DFT results

Task: estimate the r2SCAN+rVV10 result for a rearranged form of bare β-Ga2O3(010), after adsorbing 10.2 HCl per nm² (1.37 nm² cell) (remark: a rebuilt layer, which a real surface needn't reach).
Answer: mean length of the intact back bonds to Ga after the modification (surface O bonded to 1 H of the added atoms) 1.910 Å